Simulation summary

solid Cu(C8H5F3NO)2 (C8H5F3NO has SMILES [O-]C(=Cc1ccccn1)C(F)(F)F), molecular solid, P-1, 2 f.u. per primitive cell
functional: rev-vdW-DF2
d_avg(Cu–O): 1.949 Å
d_avg(Cu–N): 2.023 Å
shortest intermolecular d(F···C): 2.94 Å
shortest F···F contact between neighboring molecules: 2.74 Å
shortest intermolecular d(C···H): 2.82 Å
shortest Cu···Cu contact between neighboring molecules: 3.47 Å